Relaxed structures from a DFT study of the reaction Al-O + HF → Al-F + H-O of one molecule with one Al-O bond in amorphous MgAl2O4

They can include metastable forms, forms that only their symmetry keeps from distorting, and reference structures, such as a clean host or a free molecule. Many lattices were held, and may come from another functional. Learned potentials proposed many of the starting structures, and made any amorphous part.

A cell of the film with the gas or its products, at a minimum along the reaction's path (30 Al, 1 F, 1 H, 15 Mg and 60 O atoms), relaxed in r2SCAN+rVV10:
107
Lattice="10.5598 -0.0863 -0.0807 -0.0863 10.4013 -0.0627 -0.0807 -0.0627 10.5396" pbc="T T T"
O 8.985 1.096 -0.068
Al 0.258 9.281 0.044
O 5.903 5.773 0.078
O 10.443 3.344 0.454
O 1.881 8.768 0.581
Mg 2.726 0.187 0.737
Al 8.944 4.192 0.931
O 7.483 3.222 0.996
O 0.638 6.189 0.975
O 2.66 2.356 1.165
Al 1.943 7.278 1.42
O 5.627 8.77 1.381
O 10.019 9.549 1.515
Al 9.476 0.782 1.586
Al 1.059 2.962 1.712
Mg 5.576 6.815 1.703
F 7.819 7.215 1.704
O 3.459 6.455 1.815
O 5.501 1.472 2.263
Al 6.987 2.341 2.406
H 8.076 7.866 2.447
Al 5.262 10.137 2.386
O 9.333 4.76 2.543
O 3.45 10.292 2.504
O 0.228 1.701 2.562
O 8.086 0.937 2.679
O 1.632 4.351 2.659
Al 0.292 5.682 2.709
Mg 3.788 2.13 2.917
Al 3.258 5.084 2.877
O 4.585 3.991 3.015
O 1.05 7.398 3.07
Mg 10.329 8.965 3.377
O 5.995 6.363 3.582
O 8.334 8.472 3.714
O 7.142 3.411 3.821
O 6.071 9.764 3.883
Al 5.901 4.629 4.021
Al 2.979 9.668 4.103
Al 7.804 10.279 4.065
Mg 8.935 4.286 4.421
O 1.289 9.925 4.426
Mg 0.535 1.385 4.516
Al 7.163 7.374 4.529
O 2.51 2.471 4.576
O 0.424 5.523 4.614
O 2.953 5.479 4.58
Al 1.859 6.914 4.605
O 3.302 8.027 4.58
O 9.499 0.172 4.897
Al 1.58 4.082 5.101
O 4.101 0.297 5.191
O -0.041 3.14 5.328
O 8.155 6.07 5.257
Mg 4.57 6.798 5.519
Al 5.593 9.838 5.73
O 7.215 0.505 5.835
O 5.682 4.932 5.764
O 6.106 8.071 5.788
Al 3.269 1.657 6.027
O 1.131 7.448 6.083
Mg 9.805 6.762 6.276
O 8.133 3.71 6.421
Mg 0.965 9.434 6.385
Mg 6.668 2.345 6.577
Al 8.866 -0.013 6.657
O 2.273 4.041 6.745
O 9.576 8.732 6.746
Al 9.705 2.986 6.834
Al 7.296 5.299 6.763
O 1.926 0.862 6.89
O 4.61 2.366 6.991
Mg 4.244 4.4 7.105
O 3.722 6.433 7.323
O 5.006 10.127 7.449
O 9.643 1.367 7.477
Al 2.105 7.113 7.53
O 8.368 6.478 7.78
O 2.229 8.835 7.889
O 7.951 9.882 8.123
O 10.37 3.785 8.205
Al 1.545 4.317 8.346
O 6.257 5.053 8.261
Al 8.58 8.246 8.34
O 1.056 6.071 8.395
Al 3.822 9.256 8.407
O 6.841 2.037 8.515
Al 1.932 0.854 8.63
Al 5.14 1.248 8.759
O 1.841 2.56 9.082
Al 7.64 0.701 9.346
Mg 4.374 6.136 9.312
O 3.492 0.38 9.37
Mg 10.281 2.093 9.403
O 3.022 4.695 9.468
Al 7.194 6.11 9.474
O 7.212 7.869 9.543
O 9.922 8.042 9.467
O 4.469 8.092 9.489
Mg 10.221 6.083 9.665
O 0.847 0.343 9.916
O 4.745 2.612 9.853
Mg 6.343 3.67 9.916
O 6.099 0.118 9.993
Al 3.151 3.091 10.172
O 8.522 5.208 10.163
Al 5.905 8.799 10.22

A cell of the film with the gas or its products, at a minimum along the reaction's path (30 Al, 1 F, 1 H, 15 Mg and 60 O atoms), relaxed in r2SCAN+rVV10:
107
Lattice="10.5598 -0.0863 -0.0807 -0.0863 10.4013 -0.0627 -0.0807 -0.0627 10.5396" pbc="T T T"
Al 0.263 9.26 -0.006
O 5.903 5.796 0.117
O 10.444 3.326 0.467
O 1.866 8.751 0.593
Mg 2.748 0.156 0.714
Al 8.948 4.191 0.918
O 7.479 3.235 0.958
O 0.596 6.165 0.976
O 2.672 2.347 1.151
Al 1.921 7.234 1.389
O 5.612 8.739 1.362
O 9.967 9.523 1.443
Al 9.489 0.789 1.548
Al 1.072 2.937 1.711
O 3.415 6.383 1.775
Mg 5.488 6.775 1.765
O 5.515 1.445 2.246
Al 6.976 2.355 2.363
Al 5.295 10.116 2.37
O 0.281 1.63 2.539
O 9.31 4.734 2.535
F 7.4 7.061 2.463
O 3.469 10.265 2.498
O 8.125 0.994 2.662
O 1.596 4.324 2.693
Al 0.263 5.665 2.708
Mg 3.778 2.061 2.91
Al 3.243 5.052 2.898
H 8.299 8.379 2.859
O 4.511 3.893 3.043
O 1.056 7.396 3.05
Mg -0.061 9.089 3.326
O 5.584 6.256 3.749
O 7.102 3.395 3.799
O 8.534 8.639 3.785
O 6.183 9.743 3.831
Al 5.792 4.522 4.093
Al 2.988 9.664 4.103
Al 7.938 0.044 4.178
Al 7.036 7.318 4.269
Mg 8.88 4.283 4.408
O 1.297 9.946 4.426
Mg 0.568 1.427 4.532
O 2.5 2.441 4.587
O 2.885 5.461 4.584
O 0.351 5.572 4.595
Al 1.811 6.905 4.62
O 3.241 8.026 4.599
O 9.498 0.383 4.975
Al 1.565 4.097 5.085
O 8.025 6.075 5.127
O 4.141 0.294 5.158
O -0.032 3.179 5.326
Mg 4.546 6.8 5.47
O 6.116 8.058 5.668
Al 5.635 9.823 5.709
O 7.188 0.57 5.838
O 5.696 4.673 5.858
Al 3.268 1.624 6.026
Mg 9.685 6.863 6.058
O 1.088 7.398 6.127
O 8.176 3.764 6.412
Mg 0.967 9.415 6.383
Mg 6.62 2.47 6.549
Al 8.885 0.076 6.68
O 2.246 4.053 6.727
Al 7.297 5.33 6.742
O 9.58 8.804 6.679
Al 9.735 3.05 6.847
O 1.913 0.845 6.881
O 4.551 2.309 7.075
Mg 4.187 4.37 7.186
O 3.752 6.445 7.277
O 5.028 10.085 7.419
O 9.643 1.445 7.542
Al 2.125 7.097 7.538
O 8.418 6.515 7.662
O 2.244 8.826 7.864
O 7.973 9.887 8.11
O 10.403 3.869 8.22
O 6.301 5.114 8.289
Al 8.611 8.244 8.282
Al 1.601 4.31 8.353
Al 3.84 9.236 8.377
O 6.841 2.048 8.476
Al 1.935 0.844 8.621
O 1.267 6.066 8.59
Al 5.149 1.228 8.72
O 1.841 2.554 9.094
O 3.497 0.358 9.345
Al 7.649 0.717 9.318
O 3.235 4.571 9.296
Mg 4.427 6.139 9.267
Mg 10.291 2.117 9.398
O 9.964 8.02 9.393
Al 7.189 6.119 9.539
O 4.497 8.08 9.461
Mg 10.246 6.046 9.603
O 7.272 7.867 9.562
O 0.857 0.33 9.907
O 4.804 2.513 9.926
Mg 6.34 3.649 9.882
O 6.125 0.093 9.96
Al 3.211 3.03 10.15
O 8.545 5.242 10.172
Al 5.926 8.78 10.208
O 8.907 1.056 10.448

A cell of the film after the reaction (30 Al, 1 F, 1 H, 15 Mg and 60 O atoms), relaxed in r2SCAN+rVV10:
107
Lattice="10.5598 -0.0863 -0.0807 -0.0863 10.4013 -0.0627 -0.0807 -0.0627 10.5396" pbc="T T T"
Al 0.265 9.258 -0.028
O 5.919 5.807 0.129
O 10.454 3.348 0.462
O 1.867 8.743 0.574
Mg 2.742 0.155 0.707
Al 8.951 4.196 0.917
O 7.482 3.237 0.958
O 0.607 6.156 0.956
O 2.671 2.36 1.143
O 5.566 8.752 1.347
Al 1.936 7.225 1.368
O 9.965 9.519 1.415
Al 9.489 0.778 1.547
Al 1.073 2.946 1.707
O 3.432 6.387 1.771
Mg 5.55 6.802 1.789
O 5.514 1.444 2.237
Al 6.981 2.344 2.355
Al 5.287 10.116 2.376
O 0.27 1.645 2.527
O 9.314 4.737 2.534
F 7.452 7.238 2.515
O 3.453 10.283 2.495
O 8.125 0.976 2.662
O 1.601 4.327 2.701
Al 0.268 5.663 2.697
Mg 3.779 2.067 2.9
Al 3.257 5.059 2.891
O 4.519 3.894 3.047
O 1.057 7.373 3.031
Mg 10.409 8.894 3.182
O 5.634 6.254 3.747
O 7.112 3.38 3.792
O 6.19 9.757 3.832
Al 5.812 4.522 4.088
Al 2.936 9.67 4.082
Al 7.92 0.077 4.206
O 8.585 8.637 4.211
Al 7.106 7.362 4.264
Mg 8.875 4.266 4.402
O 1.221 9.909 4.385
Mg 0.554 1.428 4.512
O 2.496 2.436 4.577
O 2.892 5.469 4.577
O 0.352 5.582 4.605
Al 1.81 6.908 4.612
O 3.227 8.037 4.58
O 9.455 0.512 5.021
Al 1.572 4.098 5.072
O 8.035 6.053 5.142
O 4.107 0.278 5.152
H 8.961 8.718 5.161
O -0.022 3.195 5.324
Mg 4.558 6.824 5.438
O 6.114 8.063 5.668
Al 5.617 9.821 5.704
O 7.153 0.587 5.862
O 5.709 4.629 5.857
Al 3.258 1.622 6.019
Mg 9.747 6.716 6.096
O 1.091 7.407 6.125
O 8.182 3.759 6.422
Mg 0.964 9.417 6.364
Mg 6.596 2.501 6.543
O 9.535 8.814 6.599
Al 8.858 0.154 6.706
O 2.247 4.056 6.718
Al 7.297 5.326 6.737
Al 9.747 3.061 6.846
O 1.895 0.845 6.867
O 4.534 2.308 7.075
Mg 4.182 4.378 7.164
O 3.764 6.446 7.254
O 5.022 10.092 7.415
Al 2.146 7.107 7.526
O 9.659 1.474 7.579
O 8.434 6.508 7.666
O 2.245 8.836 7.849
O 8.005 9.903 8.126
O 10.407 3.902 8.213
Al 1.607 4.323 8.343
O 6.3 5.129 8.29
Al 8.593 8.241 8.271
Al 3.836 9.246 8.373
O 6.839 2.053 8.471
Al 1.927 0.853 8.61
O 1.27 6.081 8.566
Al 5.145 1.234 8.71
O 1.839 2.563 9.081
O 3.491 0.367 9.337
Al 7.646 0.731 9.331
O 3.232 4.583 9.293
Mg 4.444 6.139 9.263
O 9.976 8.03 9.344
Mg 10.295 2.136 9.407
O 4.495 8.08 9.443
Al 7.193 6.123 9.544
O 7.263 7.872 9.544
Mg 10.249 6.043 9.585
O 0.857 0.335 9.9
O 4.802 2.522 9.918
Mg 6.34 3.654 9.885
O 6.121 0.096 9.951
Al 3.209 3.037 10.141
O 8.55 5.247 10.171
Al 5.916 8.784 10.205
O 8.905 1.078 10.455

A cell of the film with the gas or its products, at a minimum along the reaction's path (30 Al, 1 F, 1 H, 15 Mg and 60 O atoms), relaxed in r2SCAN+rVV10:
107
Lattice="10.5598 -0.0863 -0.0807 -0.0863 10.4013 -0.0627 -0.0807 -0.0627 10.5396" pbc="T T T"
O 9.008 1.06 -0.021
O 5.908 5.706 0.033
Al 0.318 9.229 -0.009
O 10.467 3.272 0.446
O 1.932 8.681 0.494
H 8.96 7.611 0.598
Mg 2.817 0.09 0.7
Al 8.947 4.098 0.908
O 0.652 6.075 0.88
O 7.488 3.13 1.016
O 2.692 2.252 1.132
Al 1.952 7.169 1.309
F 8.587 7.276 1.423
O 5.73 8.667 1.383
O 10.141 9.543 1.468
Al 9.537 0.738 1.617
Mg 5.46 6.731 1.634
Al 1.1 2.886 1.689
O 3.466 6.372 1.758
O 5.577 1.376 2.312
Al 5.362 10.034 2.41
Al 7.059 2.252 2.452
O 9.348 4.685 2.506
O 3.536 10.176 2.459
O 0.268 1.675 2.592
O 1.678 4.287 2.586
Al 0.316 5.596 2.625
O 8.18 0.868 2.751
Al 3.285 5.008 2.842
Mg 3.856 2.075 2.88
O 4.647 3.955 2.955
O 1.093 7.3 2.97
Mg 10.376 8.786 3.241
O 6.142 6.32 3.422
O 7.197 3.355 3.834
Al 5.981 4.611 3.944
O 6.203 9.65 3.889
O 8.539 8.484 3.992
Al 3 9.585 4.049
Al 7.947 10.223 4.172
O 1.298 9.845 4.334
Mg 8.998 4.253 4.409
Al 7.218 7.386 4.425
Mg 0.592 1.349 4.539
O 2.57 2.427 4.548
O 2.981 5.41 4.539
O 0.466 5.452 4.525
Al 1.86 6.833 4.54
O 3.309 7.943 4.532
O 4.144 0.198 5.147
O 9.58 0.272 5.084
Al 1.623 4.038 5.098
O 8.161 6.028 5.204
O 0.015 3.121 5.377
Mg 4.586 6.748 5.495
O 5.695 4.931 5.675
O 6.124 7.974 5.75
Al 5.649 9.752 5.717
O 7.248 0.434 5.887
Al 3.334 1.579 5.974
O 1.104 7.397 6.007
Mg 9.723 6.869 6.157
Mg 0.957 9.411 6.297
O 8.156 3.693 6.431
Mg 6.726 2.288 6.584
O 2.324 4.029 6.733
Al 7.299 5.286 6.693
Al 8.917 0 6.766
O 1.945 0.833 6.814
Al 9.735 3.006 6.872
O 9.657 8.743 6.888
O 4.657 2.306 6.95
Mg 4.304 4.354 7.043
O 3.738 6.408 7.28
Al 2.113 7.087 7.446
O 5.042 10.055 7.432
O 9.627 1.414 7.587
O 8.386 6.45 7.751
O 2.253 8.807 7.793
O 10.414 3.837 8.237
O 6.231 5.026 8.183
O 7.985 9.845 8.205
Al 1.611 4.305 8.334
O 1.152 6.072 8.415
Al 8.598 8.198 8.379
Al 3.837 9.19 8.366
O 6.857 1.987 8.531
Al 1.95 0.804 8.558
Al 5.165 1.181 8.741
O 1.857 2.504 9.045
Mg 4.378 6.086 9.249
O 3.504 0.322 9.317
Al 7.655 0.677 9.405
Mg 10.313 2.04 9.407
Al 7.181 6.027 9.408
O 3.061 4.628 9.469
Mg 10.213 5.865 9.541
O 7.2 7.785 9.533
O 4.463 8.046 9.491
O 9.813 7.9 9.654
O 0.844 0.256 9.802
O 4.765 2.538 9.842
Mg 6.356 3.606 9.935
O 6.102 0.063 10.009
Al 3.169 3.013 10.143
O 8.476 5.061 10.095
Al 5.913 8.74 10.209

A cell of the film with the gas or its products, at a minimum along the reaction's path (30 Al, 1 F, 1 H, 15 Mg and 60 O atoms), relaxed in r2SCAN+rVV10:
107
Lattice="10.5598 -0.0863 -0.0807 -0.0863 10.4013 -0.0627 -0.0807 -0.0627 10.5396" pbc="T T T"
O 9.018 1.027 -0.076
Al 0.297 9.205 -0.019
O 5.939 5.728 0.055
O 10.464 3.256 0.454
O 1.888 8.707 0.589
Mg 2.777 0.116 0.724
Al 8.959 4.104 0.904
O 0.639 6.085 0.94
O 7.5 3.134 0.983
O 2.707 2.292 1.148
Al 1.924 7.187 1.381
H 8.893 8.128 1.399
O 5.721 8.671 1.374
O 9.929 9.388 1.441
F 8.476 7.259 1.53
Al 9.492 0.685 1.567
Mg 5.434 6.735 1.648
Al 1.09 2.857 1.693
O 3.43 6.355 1.784
O 5.553 1.386 2.268
Al 7.032 2.265 2.409
Al 5.337 10.046 2.382
O 0.307 1.531 2.505
O 9.332 4.658 2.52
O 3.515 10.192 2.474
O 8.146 0.872 2.696
O 1.619 4.251 2.66
Al 0.278 5.603 2.678
Mg 3.845 2.064 2.898
Al 3.244 4.987 2.86
O 4.611 3.945 2.98
O 1.053 7.322 3.028
Mg 10.357 8.856 3.343
O 6.082 6.318 3.451
O 7.159 3.346 3.813
O 6.153 9.678 3.873
Al 5.947 4.603 3.962
O 8.481 8.5 3.955
Al 3.004 9.59 4.068
Al 7.891 10.237 4.125
Mg 8.948 4.234 4.412
Al 7.198 7.378 4.422
O 1.306 9.849 4.383
Mg 0.588 1.341 4.504
O 3.304 7.944 4.537
O 2.542 2.399 4.553
O 2.944 5.405 4.551
O 0.415 5.48 4.576
Al 1.853 6.843 4.578
O 9.548 0.279 4.982
Al 1.594 4.032 5.081
O 4.13 0.21 5.167
O 8.135 6.018 5.185
O -0.008 3.103 5.327
Mg 4.587 6.747 5.496
O 5.684 4.91 5.701
O 6.113 7.989 5.74
Al 5.635 9.761 5.715
O 7.233 0.45 5.852
Al 3.309 1.584 6
Mg 9.744 6.818 6.119
O 1.132 7.378 6.067
O 8.153 3.683 6.412
Mg 0.994 9.385 6.354
Mg 6.7 2.296 6.56
Al 8.915 -0.015 6.686
O 2.298 3.994 6.716
Al 7.302 5.283 6.703
Al 9.733 2.975 6.838
O 9.643 8.736 6.765
O 1.954 0.809 6.869
O 4.64 2.31 6.963
Mg 4.265 4.346 7.064
O 3.747 6.399 7.279
O 5.036 10.059 7.436
O 9.642 1.375 7.54
Al 2.123 7.061 7.507
O 8.402 6.444 7.715
O 2.257 8.784 7.861
O 7.986 9.826 8.126
O 10.423 3.784 8.202
O 6.261 5.037 8.215
Al 1.613 4.267 8.331
Al 8.628 8.191 8.312
Al 3.852 9.185 8.389
O 6.866 1.979 8.501
O 1.186 6.021 8.474
Al 1.962 0.793 8.611
Al 5.18 1.169 8.75
O 1.87 2.499 9.076
Mg 4.444 6.073 9.223
Al 7.674 0.65 9.336
O 3.519 0.309 9.355
Mg 10.31 2.05 9.389
O 3.149 4.59 9.385
Al 7.225 6.046 9.443
O 9.956 7.941 9.446
O 7.263 7.802 9.527
O 4.502 8.028 9.485
Mg 10.238 5.956 9.598
O 0.876 0.276 9.897
O 4.8 2.511 9.87
Mg 6.378 3.604 9.896
O 6.138 0.045 9.985
Al 3.208 3.012 10.146
O 8.525 5.078 10.097
Al 5.952 8.725 10.202

A cell of the film with the gas or its products, at a minimum along the reaction's path (30 Al, 1 F, 1 H, 15 Mg and 60 O atoms), relaxed in r2SCAN+rVV10:
107
Lattice="10.5598 -0.0863 -0.0807 -0.0863 10.4013 -0.0627 -0.0807 -0.0627 10.5396" pbc="T T T"
O 9.002 1.103 -0.037
O 5.89 5.718 0.088
O 10.521 3.322 0.329
H 10.42 6.713 0.503
O 1.902 8.702 0.501
Mg 2.72 0.141 0.73
Al 8.984 4.042 0.871
O 0.57 6.189 0.88
O 7.472 3.15 0.963
O 2.647 2.333 1.151
Al 2 7.227 1.356
O 5.761 8.675 1.39
O 10.034 9.477 1.396
Al 9.505 0.703 1.592
Al 1.03 2.976 1.702
O 3.46 6.33 1.681
Mg 5.408 6.754 1.662
O 5.537 1.401 2.275
Al 7.024 2.28 2.405
Al 5.329 10.058 2.395
O 0.267 1.642 2.504
O 9.464 4.364 2.512
O 3.5 10.174 2.453
O 1.588 4.402 2.589
F 9.412 6.884 2.574
O 8.139 0.889 2.717
Al 3.222 5.033 2.845
Al 0.125 5.723 2.755
Mg 3.824 2.108 2.876
O 4.589 3.987 2.978
O 1.265 7.309 2.985
Mg 10.245 8.619 3.135
O 6.058 6.363 3.459
O 7.121 3.373 3.804
O 6.141 9.704 3.894
Al 5.921 4.639 3.971
O 8.464 8.588 4.115
Al 2.944 9.615 4.054
Al 7.887 10.308 4.189
O 1.216 9.818 4.31
Mg 8.916 4.188 4.397
Al 7.162 7.435 4.442
Mg 0.545 1.347 4.466
O 2.51 2.449 4.512
O 2.941 5.435 4.551
O 0.377 5.555 4.596
Al 1.891 6.889 4.588
O 3.328 8 4.598
O 4.083 0.251 5.146
O 9.494 0.434 5.086
Al 1.564 4.077 5.066
O 8.083 6.03 5.164
O -0.017 3.145 5.324
Mg 4.586 6.778 5.533
O 5.666 4.937 5.719
Al 5.588 9.787 5.717
O 6.093 8.017 5.779
O 7.18 0.469 5.909
Mg 9.7 6.931 5.943
Al 3.274 1.637 5.968
O 1.117 7.42 6.059
Mg 0.946 9.426 6.292
O 8.128 3.687 6.406
Mg 6.659 2.314 6.577
Al 8.885 0.031 6.745
O 2.289 4.005 6.692
Al 7.309 5.299 6.695
O 1.915 0.837 6.814
Al 9.713 2.986 6.817
O 9.636 8.784 6.8
O 4.609 2.342 6.949
Mg 4.235 4.369 7.057
O 3.73 6.435 7.299
O 4.999 10.076 7.447
Al 2.101 7.108 7.502
O 9.598 1.433 7.603
O 8.525 6.425 7.677
O 2.233 8.834 7.854
O 10.4 3.879 8.146
O 6.305 5.076 8.234
O 8.007 9.84 8.204
Al 1.633 4.271 8.312
Al 8.656 8.194 8.33
Al 3.832 9.19 8.407
O 6.829 1.995 8.52
O 1.241 6.029 8.49
Al 1.951 0.768 8.556
Al 5.156 1.159 8.77
O 1.844 2.491 9.025
Mg 9.991 5.73 8.988
Mg 4.385 6.095 9.252
O 3.491 0.318 9.363
Al 7.667 0.694 9.376
Mg 10.333 2.01 9.387
O 3.165 4.559 9.353
Al 7.16 6.041 9.53
O 7.261 7.781 9.527
O 9.955 7.834 9.486
O 4.505 8.044 9.504
O 0.83 0.26 9.809
O 4.761 2.486 9.896
Mg 6.317 3.586 9.908
O 6.13 0.056 10
Al 3.163 2.989 10.137
O 8.52 5.149 10.166
Al 5.963 8.739 10.211
Al 0.203 9.14 10.476

A cell of the film after the reaction (30 Al, 1 F, 1 H, 15 Mg and 60 O atoms), relaxed in r2SCAN+rVV10:
107
Lattice="10.5598 -0.0863 -0.0807 -0.0863 10.4013 -0.0627 -0.0807 -0.0627 10.5396" pbc="T T T"
Al 0.28 9.194 -0.058
O 8.996 1.124 -0.035
O 5.874 5.715 0.045
O -0.009 3.427 0.428
H 1.274 5.314 0.389
O 1.908 8.705 0.497
Mg 2.704 0.148 0.729
O 0.794 6.068 0.783
Al 8.975 4.039 0.874
O 7.46 3.15 0.961
O 2.634 2.28 1.168
Al 2.066 7.247 1.36
O 5.766 8.682 1.384
O 10.036 9.483 1.392
Al 9.495 0.696 1.592
Mg 5.475 6.752 1.65
Al 1.029 2.945 1.738
O 3.525 6.366 1.739
O 5.522 1.406 2.241
Al 7.016 2.272 2.398
Al 5.323 10.062 2.384
O 3.497 10.163 2.449
O 0.245 1.632 2.528
O 9.507 4.335 2.51
F 9.471 6.845 2.455
O 1.64 4.368 2.593
O 8.126 0.884 2.704
Al 0.171 5.695 2.727
Mg 3.822 2.1 2.888
Al 3.259 5.037 2.861
O 4.613 3.976 2.983
O 1.272 7.279 2.951
Mg 10.229 8.58 3.101
O 6.148 6.34 3.424
O 7.147 3.362 3.798
Al 5.959 4.635 3.949
O 6.126 9.746 3.89
O 8.447 8.584 4.029
Al 2.942 9.596 4.047
Al 7.883 10.298 4.169
O 1.215 9.803 4.297
Mg 8.947 4.169 4.4
Al 7.211 7.404 4.447
Mg 0.541 1.333 4.483
O 2.515 2.449 4.53
O 2.967 5.421 4.573
O 0.417 5.533 4.58
Al 1.896 6.87 4.568
O 3.335 7.98 4.583
O 4.07 0.226 5.145
O 9.489 0.414 5.077
Al 1.582 4.064 5.1
O 8.144 6.027 5.195
O -0.001 3.141 5.359
Mg 4.595 6.788 5.553
O 5.695 4.968 5.685
Al 5.591 9.79 5.704
O 6.11 8.017 5.753
O 7.184 0.465 5.904
Al 3.278 1.609 5.965
O 1.131 7.432 6.029
Mg 9.753 6.857 6.059
Mg 0.917 9.421 6.275
O 8.132 3.672 6.397
Mg 6.671 2.3 6.576
Al 8.872 0.027 6.735
O 2.296 4.02 6.74
Al 7.324 5.281 6.701
O 1.909 0.827 6.809
Al 9.711 2.986 6.847
O 9.591 8.76 6.77
O 4.625 2.349 6.888
Mg 4.267 4.361 6.954
O 3.723 6.386 7.331
O 4.992 10.084 7.438
Al 2.103 7.11 7.477
O 9.605 1.415 7.6
O 8.474 6.416 7.737
O 2.239 8.829 7.837
O 10.361 3.861 8.205
O 6.295 5.022 8.208
O 7.981 9.857 8.195
Al 1.569 4.288 8.338
Al 8.613 8.212 8.317
O 1.147 6.05 8.39
Al 3.827 9.203 8.408
O 6.817 2.001 8.525
Al 1.939 0.772 8.554
Al 5.141 1.181 8.764
O 1.846 2.492 9.006
Mg 10.019 5.901 9.216
Mg 4.29 6.072 9.323
O 3.489 0.334 9.357
Al 7.656 0.702 9.381
Mg 10.329 2.021 9.393
O 9.941 7.912 9.425
Al 7.154 6.04 9.468
O 7.231 7.79 9.518
O 4.476 8.044 9.507
O 2.878 4.665 9.661
O 0.838 0.267 9.828
O 4.697 2.594 9.781
Mg 6.32 3.606 9.892
O 6.106 0.076 10.002
Al 3.098 3.003 10.175
O 8.486 5.148 10.188
Al 5.94 8.749 10.203

A cell of the film after the reaction (30 Al, 1 F, 1 H, 15 Mg and 60 O atoms), relaxed in r2SCAN+rVV10:
107
Lattice="10.5598 -0.0863 -0.0807 -0.0863 10.4013 -0.0627 -0.0807 -0.0627 10.5396" pbc="T T T"
O 6.024 5.777 -0.002
O 10.514 3.331 0.416
H 2.225 5.175 0.456
O 1.905 8.804 0.527
O 2.956 4.574 0.733
Mg 2.846 0.132 0.761
O 7.522 3.195 0.916
Al 8.991 4.155 0.878
O 0.828 6.167 1.018
O 2.646 2.09 1.211
O 5.807 8.696 1.329
O 10.034 9.502 1.401
Al 9.455 0.717 1.52
Al 1.964 7.431 1.54
Mg 5.406 6.786 1.591
Al 1.084 2.857 1.7
O 3.464 6.675 1.996
O 5.504 1.386 2.227
Al 6.984 2.291 2.316
Al 5.339 10.034 2.354
O 0.171 1.637 2.517
O 9.292 4.847 2.451
O 3.533 10.072 2.481
O 8.059 0.868 2.599
Al 3.196 5.014 2.61
Al 0.281 5.688 2.718
O 1.498 4.203 2.817
Mg 3.829 2.083 2.922
O 4.571 3.974 2.924
O 1.007 7.442 3.111
Mg 10.313 8.976 3.324
O 6.074 6.353 3.394
O 7.136 3.39 3.704
O 8.438 8.495 3.82
Al 5.906 4.633 3.889
O 6.122 9.667 3.854
Al 7.843 10.242 4.034
Al 2.997 9.6 4.097
Mg 8.899 4.276 4.32
O 2.913 5.422 4.414
Al 7.17 7.409 4.374
O 1.305 9.895 4.434
Mg 0.559 1.358 4.457
O 2.524 2.357 4.511
O 0.333 5.574 4.581
Al 1.845 6.853 4.635
O 3.247 7.992 4.675
O 9.506 0.269 4.855
Al 1.569 4.049 4.866
O 8.113 6.052 5.125
O 4.142 0.229 5.153
O -0.05 3.132 5.206
Mg 4.596 6.772 5.403
O 5.69 4.942 5.64
O 6.118 8.011 5.724
Al 5.633 9.785 5.706
O 7.225 0.47 5.8
Al 3.308 1.591 5.962
Mg 9.748 6.827 5.99
O 1.144 7.268 6.199
O 8.119 3.699 6.323
Mg 1.077 9.35 6.417
Mg 6.66 2.314 6.524
Al 8.916 -0.008 6.584
O 2.224 4.027 6.556
Al 7.325 5.321 6.636
Al 9.691 2.98 6.707
O 9.68 8.765 6.662
O 1.998 0.847 6.92
O 4.625 2.383 6.862
Mg 4.185 4.358 6.851
O 3.81 6.396 7.187
O 9.598 1.402 7.443
O 5.043 10.13 7.43
O 8.476 6.484 7.647
Al 2.204 6.999 7.578
O 2.321 8.725 7.891
O 10.397 3.779 8.075
Al 1.553 4.18 8.146
O 8.024 9.831 8.058
O 6.395 5.103 8.19
Al 8.73 8.215 8.244
Al 3.888 9.219 8.386
O 6.836 2.019 8.475
Al 2.032 0.941 8.644
O 1.511 5.864 8.715
Al 5.196 1.186 8.818
F 3.684 4.44 8.825
Mg 4.714 6.127 8.978
O 1.982 2.681 9.116
Al 7.705 0.678 9.246
Mg 10.269 2.097 9.343
O 10.106 7.988 9.344
O 3.543 0.336 9.374
Al 7.375 6.086 9.402
O 4.636 8.043 9.401
O 7.417 7.836 9.544
Mg 10.428 6.057 9.68
O 0.846 0.39 9.787
Mg 6.346 3.655 9.857
O 6.199 0.063 9.953
O 4.804 2.508 9.973
O 8.697 5.229 10.127
Al 6.065 8.741 10.167
O 8.931 1.03 10.405
Al 3.243 3.061 10.352
Al 0.233 9.255 10.473
